| Compound | Space group | Case | Theory | Surface energy per unit area [J m⁻²] |
|---|---|---|---|---|
| Mg3 Rh2 Y3 Zn1 | #189 | (10-10) surface, 19.2 Å thick film | DFT-r2SCAN | 1.2 |